Calculations on a magnesium–carbon defect pair (Mg$_\text{Al}$–C$_\text{Al}$) in sapphire (Al$_2$O$_3$) (charge +2, spin 1, about C1 symmetry, nucleus: O with 4 Al at 1.86 to 2.03 Å, 2.5 Å from the atom with the most spin) with DD-PBE0 on HSE06 geometries yield an a$_{iso}$(¹⁷O) of -8.71 MHz, an anisotropic part b of the ¹⁷O hyperfine interaction (A∥ = a$_{iso}$ + 2b) of -7.94 MHz and a local spin population from Voronoi analysis of 0.086 electrons.
With DFT-HSE06, we obtain for a nitrogen–aluminum defect pair (N$_\text{O}$–Al$_\text{Hf}$) in polar orthorhombic HfO$_2$ in Pca2$_1$, #29 (charge -1, spin 1/2, on the O site with 3 Hf at a mean 2.10 Å, about C1 symmetry, nucleus: O with 3 Hf at 2.02 to 2.16 Å, 2.69 Å from the atom with the most spin) (remark: the electron may be partly the host's own) an a$_{iso}$(¹⁷O) of -14.7 MHz, an anisotropic part b of the ¹⁷O hyperfine interaction (A∥ = a$_{iso}$ + 2b) of -6.96 MHz, an e²qQ/h for ¹⁷O of 1.68 MHz, an EFG asymmetry parameter η of 0.56, a local spin population from Voronoi analysis of 0.041 electrons and a s-orbital spin population in the atom's PAW sphere of 0.002 electrons.
Calculations on an yttrium-for-zirconium substitution in m-ZrO$_2$ (charge 0, spin 1/2, about C1 symmetry, nucleus: O with 3 Zr at 2.05 to 2.17 Å, 2.77 Å from the atom with the most spin) with DFT-HSE06 (remark: a lower, rearranged state exists) yield an a$_{iso}$(¹⁷O) of -9.90 MHz, an anisotropic part b of the ¹⁷O hyperfine interaction (A∥ = a$_{iso}$ + 2b) of -9.79 MHz, an e²qQ/h for ¹⁷O of -1.35 MHz, an EFG asymmetry parameter η of 0.72, a local spin population from Voronoi analysis of 0.056 electrons and a s-orbital spin population in the atom's PAW sphere of 0.002 electrons.